DFT results

r²SCAN gives a Zn atom (bonded to 4 O; 3.09 Å from the defect) at interstitial H (charge +1; as a hydroxyl; nearest metals Ga at 2.3 Å, Zn at 2.6 Å, Zn at 2.6 Å, Ga at 3.1 Å and Zn at 3.1 Å) in amorphous gallium zinc oxide with an atomic Ga:Zn ratio of 2:1 (remark: such values missed their lab check; a learned potential made the glass) a C_Q(⁶⁷Zn) of -23.4 MHz and an asymmetry parameter of the nuclear quadrupole interaction of 0.50.